Calculated properties

Compound; Space group; Case; Method; Remark; Result
amorphous TeO2 with one added Co atom; -; charge +2, mean over cells' lowest sites; r2SCAN; "this method missed its lab check; a learned potential made the glass"; dNN of Co 1.90 angstrom
amorphous LaAlO3 with one added Co atom; -; charge 0, mean over cells' lowest sites; r2SCAN; "this method missed its lab check; a learned potential made the glass"; dNN of Co 1.85 angstrom
an extra Co atom in amorphous Nb2O5; -; charge +1, mean over cells' lowest sites; r2SCAN; "this method missed its lab check; a learned potential made the glass; an electronic state is unsure"; dNN of Co 1.96 angstrom
amorphous GeS2 with one added Co atom; -; charge +3, mean over cells' lowest sites; r2SCAN; "this method missed its lab check; a learned potential made the glass; the guest binds to a flaw of the glass in some cells; charge or spin leaves the guest in some cells"; dNN of Co 2.32 angstrom
GaN; P63mc; Co on Ga's site at the threading mixed (a+c) dislocation, Burgers vector 1/3⟨11-23⟩, line along [0001], glide plane (1-100), lowest core structure found, one defect per 10.4 Å of line; r2SCAN; an electronic state is unsure; "shortest interatomic distance from Co in the bulk crystal (charge state -1) 2.01 angstrom; Löwdin charge of Co in the bulk, charge state -1 1.22 e; Hirshfeld-projected atomic moment of cobalt in the bulk for defect charge -1 2.50 Bohr magnetons"